DFT results

interstitial C near SiO2 on the (0001)/(000-1) faces of 4H-SiC, model 3 (4.8 Å deep in amorphous SiO2, counted from interface 1 (Si face (0001) of 4H-SiC), coordinated by 1 O and 1 Si at charge +2, by 1 O and 2 Si at charge -2) was studied in TASK (remark: one site in one model; includes a wider rearrangement of the stack; the defect moves or rebonds away from this site; not converged with the cell's size; its depth differs with its charge; the same calculation in HSE06 missed its lab check), where its effective correlation energy U (charge -1) equals -0.08 eV.